Crystal	Space group	Theory	Remark	Result	measured
Ga-doped 4H-SiC (N_Ga = 10^18.3 cm⁻³, T_growth = 1800 °C, anion share = 1)	-	HSE06 defect energies with PBEsol corrections in mass action	-	solute supersaturation Δμ -0.475 eV	-
GaSe:Cd ([Cd] = 10^17.5 cm⁻³, growth temperature 600 °C, anion share 0)	-	HSE06 defect energies in mass action	-	log₁₀ of the hole density in cm⁻³ 14.15; decimal logarithm of the compensation charge density in cm⁻³ 17.27	-
LiGaO2 (lithium gallium oxide)	I4_1/amd, No. 141	r2SCAN	-	mass density 5.21 g/cm^3; atomisation energy per atom 4.65 eV per atom	LiGaO2 (orthorhombic, class 2mm, Pna21): density 4.19 g/cm³
monoclinic zinc molybdate	-	r2SCAN	-	high-frequency dielectric constant ε∞ (r2SCAN) 5.46	-
structure with chemical formula GaInSb2	-	golden rule with model ε(q) on k·p from HSE with spin-orbit coupling, exact exchange interpolated by composition	-	log₁₀ of the direct e-e-h Auger–Meitner coefficient Cn -26.42 cm⁶/s; common logarithm of the Auger coefficient for the direct ehh process -26.24 cm⁶/s	-
Ba2CuMoO6	I4/mmm	r²SCAN+U	-	ΔHf -2.37 eV per atom	-
Cs3Li2F5	I4/mmm	r2SCAN	-	volume per atom 18.8 Å³ per atom	-
monoclinic gallium sesquisulfide	Cc, No. 9	HSE06	-	calculated band gap Eg 2.98 eV	band gap 2.8 eV
Pb7PtI16	P-1	rev-vdW-DF2	-	volume per atom 41.6 Å³ per atom	-
AcN (actinium nitride)	Fm-3m, No. 225	r2SCAN	-	volume per atom 21.2 Å³ per atom	-
ZrSb	Cmcm, No. 63	r2SCAN	the magnetic order is undecided	largest local moment 0.08 μ_B; volume magnetization μ0M 0.03 T; absolute DOS spin polarization at EF 28 %; magnetic energy difference ΔE = E_other − EFM (lowest-energy other order) 1 meV per magnetic atom	-
K2SiF6	P-3m1	r2SCAN	-	mass density 3.06 g/cm^3; energy relative to the most stable decomposition products -71 meV/atom; atomisation energy per atom 4.71 eV per atom	K2SiF6 (cubic, Fm-3m): density 2.665 g/cm³ (290 K)